First-principles data

| Crystal | Case | Method | Remark | Percent change in the distance between cation planes 1 and 2 with respect to the bulk (counting from the positively polarized surface) [%] | Percent change in the distance between cation planes 2 and 3 with respect to the bulk (counting from the positively polarized surface) [%] | Percent change in the distance between cation planes 3 and 4 with respect to the bulk (counting from the positively polarized surface) [%] | Percent change in the distance between cation planes 4 and 5 with respect to the bulk (counting from the positively polarized surface) [%] | Percent change in the distance between cation planes 5 and 6 with respect to the bulk (counting from the positively polarized surface) [%] |
|---|---|---|---|---|---|---|---|---|
| a free-standing (001) film of 6 cation layers cut from polar orthorhombic (Pca21) HfO2 | polar axis c, with 1 × (NH2⁻ added on the positive face and H⁺ added on the negative face) per 26 Å² cell | r²SCAN+rVV10 | not checked against measurements | -4.7 | -0.8 | -0.7 | 0.3 | -1.3 |